O monovacancy near the interface of Al2O3-capped, As-terminated In0.5Ga0.5As(001), 4.1 Å into the amorphous Al2O3 from interface 1, the upper As-terminated (001) face of In0.5Ga0.5As against Al2O3, at a site bonded to 3 Al | TASK (remark: one site in one model; shallow levels aren't counted) | stable charge state across the In0.5Ga0.5As band gap 0.00 e